Simulation summary

Task: estimate the HSE06 on r²SCAN geometries result for an O atom (bonded to 3 Ga; 2.43 Å from the defect) at an O vacancy holding one H (charge -1; as H on metal; the missing O was bonded to 3 Ga; nearest metals Ga at 1.6 Å, Ga at 1.7 Å, Ga at 2.1 Å, Ga at 3.4 Å and Ga at 3.5 Å) in amorphous In-Ga-Zn oxide (In:Ga:Zn = 1:4:1) (remark: such values missed their lab check; a learned potential made the glass; metals trap two of the electrons, and in HSE06 such forms are almost never as stable as charge +1).
Answer: ¹⁷O NMR quadrupolar coupling parameter C_Q 6.09 MHz

Q: What does r2SCAN meta-GGA give for C on N's site with added H near the interface of SiO2 on the polar faces of GaN (3.9 Å inside GaN from interface 1, SiO2/GaN on the (0001) Ga face) (remark: one site in one model; this method missed its lab check)?
A: The C–H interatomic distance, q = 0 is 1.094 Å, the ν̃_harm(C-H), charge state 0 is 3019 cm⁻¹, the anharmonic C–H stretch-mode frequency at charge state 0 is 2886 cm⁻¹, the harmonic C–²H stretching frequency, charge state 0 is 2216 cm⁻¹ and the anharmonic C–D stretching-mode wavenumber (q = 0) is 2144 cm⁻¹.

Q: What does r²SCAN+rVV10//rev-vdW-DF2 give for CH2NCH2* on Al-terminated Ni2Al3(10-11) (remark: the same calculation in rev-vdW-DF2 missed its lab check)?
A: The reaction energy to form it from the gases CH4, NH3 and H2 is 1.59 eV.

Q: What does transition-state theory on RPBE//r²SCAN+rVV10 give for the reaction PCl3(g) → PCl2* + Cl* (dissociative adsorption) at the two atoms of one dimer (bare Ge and bare Ge) on 2×1-reconstructed Ge(001), otherwise H-terminated (2.56 nm² surface cell) (remark: r2SCAN+rVV10 missed its lab check on barriers; a higher saddle may lie on the way)?
A: The log₁₀ of the rate of crossing the barrier from the gas, per free site, in s⁻¹, at p = 1 Torr and T = 300 °C is -3.6, the log₁₀ of the rate of crossing the barrier from the gas, per free site, in s⁻¹, at p = 1 Torr and T = 400 °C is -2.9 and the log₁₀ of the rate of crossing the barrier from the gas, per free site, in s⁻¹, at p = 1 Torr and T = 500 °C is -2.3.

Task: estimate the r²SCAN-D4/SMD//B3LYP-D4 with no outer waters result for the aqueous conversion of [Sc(C3H2O4)(OH)(H2O)4] (pentagonal bipyramidal, singlet, ligand bound by 2 carboxyl O) to [Sc(C3H2O4)(OH)(H2O)3] (octahedral, singlet, ligand bound by 2 carboxyl O) (balanced by liquid water; ligand, in any protonation state: malonate) (remark: not checked against measurements).
Answer: standard free energy change ΔG° at 25 °C -7.3 kJ/mol

Q: What does RPBE//rev-vdW-DF2 give for the reaction Ir(CH2CHCHCH2)(Cp)* → Ir(CH2CHCHCH2)* + (Cp)* on Ir(211) precovered with 7.7 CO per nm² (surface cell area 1.82 nm²) (remark: the barrier may be too high, as the path starts above the reactants' lowest state; DFT didn't follow the whole path; the reactant is unbound in this method, so this means little)?
A: The intrinsic activation energy of the surface step, from the adsorbed reactant is 3.00 eV.

Q: What does r2SCAN meta-GGA give for a Ga atom (bonded to 4 O at 1.84 to 1.91 Å) in amorphous In-Ga-O with In:Ga = 2:1 (defect-free, melt-quenched sample 8) (remark: such values missed their lab check; a learned potential made the glass)?
A: The ⁷¹Ga quadrupole coupling C_Q (eQV_zz/h) is 11.7 MHz and the EFG tensor asymmetry is 0.69.

Q: What does r2SCAN meta-GGA give for a Ga atom (with a share of the trapped electrons; neighbours O at 1.91, 1.93 and 1.95 Å; nearest metal Zn at 2.52 Å; 2.56 Å from the defect) at interstitial H (charge -1; as a hydroxyl; nearest metals Zn at 2.4 Å, Ga at 2.6 Å, Zn at 2.6 Å, Ga at 2.7 Å and Zn at 2.8 Å) in a-InGaZnO (In:Ga:Zn = 1:1:4) (remark: not checked against measurements; a learned potential made the glass; the structure isn't a minimum in HSE06; it may ionize in a larger cell; metals trap two of the electrons, and in HSE06 such forms are almost never as stable as charge +1; includes a lasting rearrangement of the glass; without the cell's charged background, about 0.2 eV higher per unit of positive charge; with the core hole its sign may differ)?
A: The Ga 1s binding energy shift in the initial-state approximation, relative to the Ga mean in the pristine film is -0.14 eV and the initial-state Ga 1s core-level binding energy shift relative to the same atom in the defect-free structure is -0.09 eV.